Simulation summary

MgFe2SbO6 (P1) by r2SCAN+U -> electron effective mass 9.10 m_e